Simulation summary

- V2Mn3C3 in C2/m, #12: r2SCAN magnetic moment 0.00 μB per atom
- CoVMoN4 in P4_122, #91: r2SCAN formation energy -0.38 eV per atom
- MgTi2 in I4/mmm, #139, spin-restricted: r2SCAN formation energy 0.03 eV per atom
- BiMg3O5 in P1, #1: r²SCAN+rVV10 volume 11.9 Å³ per atom
- Sr3RuO5 in Pnnm: r2SCAN (remark: the magnetic order is undecided) largest atomic moment 1.08 μB, magnetisation 0.18 T, size of the spin polarisation at Fermi level 100 %, lead of parallel spins over the best other order 2 meV per magnetic atom
- InGeO in C2/c, #15: r2SCAN theoretical least direct gap 1.25 eV
- Ni3V2O6 in P-1, #2: r²SCAN+U density 5.68 g/cm³, energy above competing phases 68 meV/atom
- Ga6Se in Pbcm, #57: r2SCAN theoretical least direct gap 1.01 eV
- Li4Ni3Pd3Nb2O16 in Cm, #8: r²SCAN+U volume 10.6 Å³ per atom
- Ti11MnO4 in P6_3/mmc, #194: r2SCAN density 5.04 g/cm³, energy above competing phases 103 meV/atom, cohesive energy 5.55 eV/atom, states at Fermi level 0.56 per eV per atom
- Mn2TiO7 in C222_1, #20: r2SCAN density 4.00 g/cm³, energy above competing phases 319 meV/atom, cohesive energy 4.99 eV/atom
- SrAg2S2 in I4_1/amd, #141: r2SCAN bulk modulus 43 GPa